Simulation summary

CuCoNiS4 (Imma), neutral cobalt-on-nickel antisite, relative to the pure elements, supercell of 28 atoms by OFR2 (remark: doubtful: it includes the strain energy of another functional's geometry) => ΔEf -0.38 eV
Sr2Rh4Sn3Bi (P-4m2), neutral tin-on-rhodium antisite (site 2 of 3), relative to the pure elements, supercell of 30 atoms by PET-OMAD-S (machine-learned potential) => ΔEf 1.28 eV
Ga5AlN6 (C222), neutral N vacancy (next to 1 Al and 3 Ga), 24-atom cell, from the pure elements by DFT-r2SCAN => ΔEf 4.52 eV
Pt4AuCu (P4/mmm), neutral vacancy on the gold sublattice, relative to the pure elements, supercell of 24 atoms by DFT-HSE06 (remark: doubtful: it includes the strain energy of another functional's geometry) => ΔEf 1.06 eV
BaAg2InSe4 (I-42m), neutral vacancy on the indium sublattice, relative to the pure elements, supercell of 32 atoms by r2SCAN+SOC (remark: doubtful: it includes the strain energy of another functional's geometry) => ΔEf 4.25 eV
Ga6PAs5 (P-4m2), neutral vacancy on the gallium sublattice (site 2 of 3), relative to the pure elements, supercell of 24 atoms by DFT-PBEsol => ΔEf 3.27 eV
Ba2Pd6AlB (C2/m), neutral hydrogen interstitial, relative to the pure elements, supercell of 30 atoms by r2SCAN+rVV10 (remark: doubtful: it includes the strain energy of another functional's geometry) => ΔEf 0.06 eV
Ca3Pd7Ag2 (C2/m), neutral vacancy on the palladium sublattice (6-fold site), relative to the pure elements, supercell of 36 atoms by PET-OMat-S (machine-learned potential) => ΔEf 1.65 eV